First-principles data

Task: estimate the r²SCAN result for tetragonal rhodium gallium boride Rh2GaB2 in I4/mmm, #139.
Answer: ε′(633 nm) 7.2 and Im(ε) at 633 nm 6.2

Task: estimate the r²SCAN result for tetragonal Ti-Mn-Au compound Ti3Mn2Au in P4/mmm, #123.
Answer: ε′(633 nm) -2.2 and Im(ε) at 633 nm 14